First-principles data

At the r²SCAN+rVV10 level, the (21-30) surface of AlAsO4 (P-62c) shows a surface energy per unit area of 0.1 J/m2.
According to r²SCAN, Ti8AlC4 (100) (I4/m, no. 87) has a surface energy per unit area of 2.2 J/m2.